First-principles data

Formula	Space group	Functional	Remark	Formation energy [eV/atom]
K3NaAu8	P3m1	SCAN	doubtful: it includes the strain energy of another functional's geometry	-0.37